Simulation summary

Calculations on phosphorus on a carbon site at an antiphase domain boundary lying on (110) in SiC (space group F-43m) (after sliding sideways from the ideal structure, charge +1) with r2SCAN meta-GGA yield a nearest-neighbour distance of P at the site closest to the fault plane of 1.79 Å and a distance between P and its closest neighboring atom, far from the fault of 2.143 Å.
Calculations on P dopant at an Ge lattice site, 1/2⟨110⟩{001} Lomer edge dislocation, in Ge (space group Fd-3m) (Burgers vector 1/2⟨110⟩, line along ⟨110⟩, glide plane (001), core structure: 5/7 ring, one defect per 16.1 Å of line) with r2SCAN meta-GGA (remark: the crystal between the cell's cores is strongly sheared) yield a d_NN(P), bulk, q = +1 of 2.43 Å and a Löwdin atomic charge on P in the bulk (q = +1) of 0.07 e.
With GGA-PBEsol, we obtain for P substituting for Ru at the basal ⟨a⟩ edge dislocation in Ru (space group P63/mmc) (Burgers vector 1/3⟨11-20⟩, line along ⟨1-100⟩, glide plane (0001), one defect per 9.3 Å of line) a d_NN(P) in the bulk of 2.62 Å and a q_Löwdin(P), bulk of -0.13 e.
Calculations on substitutional P on the Cu site at the 1/2⟨110⟩ 60° dislocation in Cu (space group Fm-3m) (Burgers vector 1/2⟨110⟩, line along ⟨110⟩, glide plane (111), one defect per 7.6 Å of line) with GGA-PBEsol yield a d_NN(P) in the bulk of 2.51 Å and a q_Löwdin(P), bulk of -0.87 e.